trigonal ordered AlSe0.75S0.25 in P3m1 was studied in PBE+D3(BJ), where its effective mass of electrons equals 0.77 m_e. orthorhombic ScPb2BiO6 in Imm2 was studied in DFT (PBE), where its orientationally averaged effective hole mass (harmonic average) equals 0.952 m_e.